Simulation summary

Formula  Case  Functional  Ionisation energy [eV]
kesterite Ag2ZnSiSe4(100) surface  t_film = 6.0 Å  PBE  5.6